Calculated properties

formula & symmetry & system & theory & lowest optical phonon at the zone centre (negative if imaginary) [cm⁻¹] & mean electronic relative permittivity & long-wavelength refractive index (mean over directions) \\
\hline
MgCaLi2Br4Cl2 & P1, #1 & -2% axial strain in the [010] direction & r2SCAN & 58.24 & 3.053 & 1.747 \\